Calculated properties

amorphous InGaZnO4 generated with a cooling rate of 3 K/ps, O atom (bonded to 1 In, 1 Ga and 2 Zn; to 1 In, 1 Ga and 1 Zn without the defect; 3.87 Å from the defect) at an O vacancy holding two H (charge +2; as one H on metal and a hydroxyl; the missing O was bonded to 2 In, 1 Ga and 1 Zn; nearest metals Ga at 1.9 Å, Zn at 2.1 Å, In at 2.3 Å, In at 2.5 Å and Zn at 3.3 Å); LAK on r2SCAN geometries (remark: such values missed their lab check; a learned potential made the glass; the sign means little, as η is near 1); C_Q (e²qQ/h) of ¹⁷O 3.83 MHz
SiH3Cl on the Ru/Si-terminated CsCl-type RuSi(110) surface; detailed balance with unit sticking on r2SCAN+rVV10//rev-vdW-DF2 (remark: the same calculation in rev-vdW-DF2 missed its lab check on binding energies; some starts fell apart, so it may be short-lived); log10 k_des(200 °C) in s⁻¹ -3.4; log10 k_des(300 °C) in s⁻¹ 0.0; log10 k_des(400 °C) in s⁻¹ 2.4
Si, tellurium–nitrogen defect pair (Te_Si–N_i), Cs-symmetric defect, net charge +1; RPBE at r2SCAN's lattice; average N–Si bond length (3 bonds of the defect N, 64-site supercell, single k-point) 1.745 Å
gas-phase reaction Si(tBu)(OMe)3 → SiH(OMe)3 + Me2C=CH2; PBE0-D3(BJ) (remark: not checked against measurements); ΔrH(298 K) 118.6 kJ/mol; reaction entropy change at 298 K, 1 bar 185 J/(mol K)